Computed values

adsorbed CH3CHI on Ir(111) with preadsorbed CO at 7.8 per nm², simulation cell of 1.03 nm² in the surface plane by rev-vdW-DF2 (remark: the layer rearranges into a higher form than its reference, and a lower one may exist; an adsorbed state may be short-lived) => adsorbate net charge from Bader charge analysis 0.25 e, change in work function due to adsorption -0.60 eV, highest-frequency harmonic mode of the adsorbate 3012 1/cm
F adatoms on the stepped Rh(211) surface, F coverage 1.4 atoms/nm², lowest-energy site by RPBE on rescaled rev-vdW-DF2 geometries (remark: the same calculation in rev-vdW-DF2 missed its lab check on pure metals) => E_ads of F vs. HF(g) − ½ H2(g), negative if exothermic -0.28 eV
bare CoSi2(111), ending in a Si-Co-Si trilayer, ordered monolayer of the carboxylic acid C13H26O2 (R-COOH → RCOO* + ½ H2, R = dodecyl), surface density 3.28 molecules per nm², 2 in each cell by optB88-vdW on rev-vdW-DF2 geometries (remark: this kind of calculation missed its lab check; such changes were mostly too negative; noisy by about 0.05 eV) => work function change upon coating -2.25 eV
a free-standing (101) film of 6 cation layers cut from tetragonal (P42/nmc) Hf0.5Zr0.5O2, indexed on a 3.6 × 3.6 × 5.2 Å cell, Hf and Zr in alternate planes, 1×2 cell, bare, doped with 2 Y for Hf and 1 O vacancy per 90 Å² cell, dopants in the outermost cation layer at the face with the lower vacuum level before doping by r²SCAN+rVV10 (remark: not checked against measurements; the doped film is only metastable) => layer-resolved mean bond-vector change on doping, cation layer 1 from the higher-E_vac face of the pristine film 0.03 Å, layer-resolved mean bond-vector change on doping, cation layer 2 from the higher-E_vac face of the pristine film 0.03 Å, layer-resolved mean bond-vector change on doping, cation layer 3 from the higher-E_vac face of the pristine film 0.06 Å, layer-resolved mean bond-vector change on doping, cation layer 4 from the higher-E_vac face of the pristine film 0.12 Å, layer-resolved mean bond-vector change on doping, cation layer 5 from the higher-E_vac face of the pristine film 0.26 Å, layer-resolved mean bond-vector change on doping, cation layer 6 from the higher-E_vac face of the pristine film 0.43 Å
bare monoclinic HfO2(001), C atom (bonded to 3 H and Si; one of 5 alike) of intact adsorbed SiMe3(NHSiMe3), coverage 0.95 per nm² by r²SCAN ΔSCF on r²SCAN+rVV10 geometries (remark: its lab check passed, but had no case like this; the surface is metastable, as it has a lower form; at best metastable, as a reacted form is lower; a bond of the surface opens) => C 1s binding energy (referenced to the vacuum level of the adsorbate-free surface, calibrated to one measured line) 289.60 eV
otherwise H-passivated (110) surface of Si, band of the antisymmetric deformation of SiH3 bonded to Ge (mixed with the antisymmetric deformation of SiH3 bonded to Si; 2 modes per cell) at the reacting site after the step Si2H6(g) → SiH3* + SiH3* (at two bonded surface atoms (bare Si and bare Ge)), lateral cell size 1.3 nm² by DFT (PBEsol) (remark: the product may have lower forms) => intensity-weighted mean harmonic frequency 886 1/cm
Al_Zn defect near the interface between amorphous Al2O3 and the amorphous InGaZn4O7 beneath it, layer: amorphous Al2O3, distance from interface 2: 0.0 Å, bonded atoms: 3 O by HISS (remark: one site in one model; shallow levels aren't counted) => equilibrium charge state over the entire bandgap of amorphous InGaZn4O7 1 e
otherwise adsorbate-free Ge(001)-(2×1), reaction PCl2* → PCl* + Cl* (decomposition of an adsorbed fragment; the group's Cl moves to a surface Ge atom that is two bonds from its site, and its P atom bonds to a surface Ge atom that is bonded to its site) at neighbouring atoms of two dimers in one row (Ge-PCl2 and Ge-Cl), 2.56 nm² slab cell by r²SCAN+rVV10 => ΔZPE‡ -0.02 eV, ZPE contribution to the reaction energy ΔE 0.00 eV